Calculated properties

Calculations on cubic CaSrSi (F-43m) with DFT (PBEsol) (remark: without LO-TO splitting) yield a highest Γ-point phonon frequency of 200 cm⁻¹.

With r2SCAN meta-GGA, we obtain for monoclinic Rb2PbCd2Se4 (C2/m) (+1% uniaxial strain along [010]) (remark: without LO-TO splitting) a highest Γ-point phonon frequency of 199 cm⁻¹.